- beryllium-doped cubic BN (space group F-43m), 6.25% B-site substitution, 5.3×10²¹ cm⁻³, periodic dopants in charge state q = 0, undoped lattice parameters from r2SCAN, w/o SOC: r2SCAN meta-GGA (remark: not checked against measurements) dopant scattering potential for holes (rms matrix element times cell volume, between states 1.23 Å⁻¹ apart and 0.47 eV from the band edge) 34 eV Å³